| formula | symmetry | system | theory | remark | result |
|---|---|---|---|---|---|
| Pb2ZrTiO6 | R3m | Mo on Ti's site | DD-RSH-CAM | less sure for a partly filled d or f shell; a charge may not be stable | transition level above valence band (+1/0) 2.55 eV; transition level below conduction band (+1/0) 1.83 eV; transition level above valence band (0/-1) 2.69 eV; transition level below conduction band (0/-1) 1.70 eV |
| HfZrO$_{4}$ | P2$_{1}$, No. 4 | germanium on the hafnium site (Ge$_{Hf}$), an ordered alloy | r2SCAN with HSE06 band edges + a polaron self-interaction correction | the carriers may be the host's own; a charge may not be stable; the host's gap may be too narrow; the carriers probably lie mostly on the host's atoms | transition level above valence band (+2/+1) 0.72 eV; transition level below conduction band (+2/+1) 4.99 eV |
| beta-Si$_{3}$N$_{4}$ | - | lead on the silicon site (Pb$_{Si}$), net spin 0 μB at charge 0 and 1 μB at charge -1 | HISS | one charge is never the lowest (negative U); this method missed its lab check | transition level above valence band (0/-1) 4.66 eV; transition level below conduction band (0/-1) 1.96 eV |
| In$_{3}$AlAs$_{4}$ | P-43m, No. 215 | iron on the aluminum site (Fe$_{Al}$), an ordered alloy | hybrid DFT (HSE06) | spin-orbit coupling matters here, and is left out; less sure for a partly filled d or f shell; this method missed its lab check | transition level above valence band (0/-1) 0.46 eV; transition level below conduction band (0/-1) 0.58 eV |
| free-standing SnO monolayer with Sn at the O site | - | - | r2SCAN+rVV10 | the same atoms are lower as another defect; such values missed their lab check | transition level above valence band (+1/0) 1.01 eV; transition level below conduction band (+1/0) 2.41 eV; transition level relative to the vacuum level (+1/0) -4.84 eV; transition level above valence band (0/-1) 2.13 eV; transition level below conduction band (0/-1) 1.28 eV; transition level relative to the vacuum level (0/-1) -3.72 eV |
| 3R-MoS$_{2}$ | - | titanium on the molybdenum site (Ti$_{Mo}$) | G₀W₀@r2SCAN + r2SCAN+rVV10 relaxation energies | less sure for a partly filled d or f shell; not converged with the cell's size; not checked against measurements | transition level above valence band (-1/-2) 0.74 eV |
| GaN | - | silicon on the nitrogen site (Si$_{N}$), net spin 0 μB at charge +3 and 1 μB at charge +2 | HISS | it has rearranged away from the named sites; one charge is never the lowest (negative U); the same atoms are lower as another defect; this method missed its lab check | transition level above valence band (+3/+2) 1.83 eV; transition level below conduction band (+3/+2) 2.23 eV |
| ZrO$_{2}$ | Pca2$_{1}$, No. 29 | germanium on the zirconium site (Ge$_{Zr}$) | r2SCAN with HSE06 band edges + a polaron self-interaction correction | the carriers may be the host's own; a charge may not be stable; the host's gap may be too narrow; the carriers probably lie mostly on the host's atoms | transition level above valence band (+2/+1) 0.87 eV; transition level below conduction band (+2/+1) 4.63 eV |
| MgAl$_{2}$O$_{4}$ spinel | - | carbon on the magnesium site (C$_{Mg}$) | DD-RSH-CAM | the host's gap may be too wide | transition level above valence band (+2/0) 6.11 eV; transition level below conduction band (+2/0) 3.12 eV; transition level above valence band (0/-1) 6.68 eV; transition level below conduction band (0/-1) 2.55 eV; transition level above valence band (-1/-2) 7.11 eV; transition level below conduction band (-1/-2) 2.13 eV |
| ZnO | - | lanthanum on the zinc site (La$_{Zn}$) | r2SCAN with HSE06 band edges + a hydrogenic model with r2SCAN's band mass | less sure for a partly filled d or f shell; the host's gap may be too narrow; this method missed its lab check | transition level above valence band (+1/0) 2.51 eV; transition level below conduction band (+1/0) 0.03 eV |
| wurtzite AlN | P63mc | Y on Al's site next to a vacancy of Al, in its lowest form at each charge | hybrid DFT (HSE06) | its two charges lie on unlike sites or axes; not checked against measurements | transition level above valence band (-2/-3) 2.87 eV; pressure coefficient of the transition level's height above the valence band (-2/-3) 22 meV/GPa; pressure coefficient of the transition level's depth below the conduction band (-2/-3) 22 meV/GPa |
| B-site germanium with a neighboring hydrogen adatom in a substrate-free single layer of h-BN | - | - | r2SCAN+rVV10+SOC | such values missed their lab check | transition level above valence band (+1/0) -0.95 eV; transition level relative to the vacuum level (+1/0) -6.99 eV; transition level above valence band (0/-1) 5.13 eV; transition level relative to the vacuum level (0/-1) -0.91 eV |
| O vacancy in freestanding monolayer BiOCl | - | - | r2SCAN+rVV10+SOC | one charge is never the lowest in HSE06 (negative U); such values missed their lab check | transition level above valence band (0/-1) 2.87 eV; transition level below conduction band (0/-1) -0.02 eV; transition level relative to the vacuum level (0/-1) -4.87 eV; transition level above valence band (-1/-2) 2.87 eV; transition level below conduction band (-1/-2) -0.02 eV; transition level relative to the vacuum level (-1/-2) -4.87 eV |
| WO$_{3}$ | P2$_{1}$/c, No. 14 | ruthenium on the tungsten site (Ru$_{W}$) | DD-RSH-CAM | less sure for a partly filled d or f shell; a charge may not be stable; a lower state may be missing | transition level above valence band (-3/-4) 3.64 eV; transition level below conduction band (-3/-4) 0.25 eV |
| Bi_Sn in free-standing monolayer 1T-SnSe$_{2}$ | - | - | hybrid DFT (HSE06) | such values missed their lab check | transition level above valence band (+1/0) 0.59 eV; transition level below conduction band (+1/0) 0.94 eV; transition level relative to the vacuum level (+1/0) -5.99 eV; transition level above valence band (0/-1) 0.73 eV; transition level below conduction band (0/-1) 0.80 eV; transition level relative to the vacuum level (0/-1) -5.85 eV |
| interstitially incorporated Ru in H-containing amorphous SiOCN (11% H) | - | mean over cells' lowest sites | DD-PBE0 on r2SCAN geometries | not checked against measurements; the glass is a bond-switching model; this method may prefer other sites | transition level above valence band (+2/+1) 2.20 eV; transition level above valence band (+1/0) 2.94 eV |